{"formula": "reaction TiCp2* → Ti(cyclo[CCHCHCHCH])(Cp)* + H* on Si-terminated TiSi(210) (axes b < c < a)", "xc": "r²SCAN+rVV10//rev-vdW-DF2", "remark": "the same calculation in rev-vdW-DF2 missed its lab check; the surface itself rearranges", "energy barrier for the surface reaction from the adsorbed initial state [eV]": 0.57}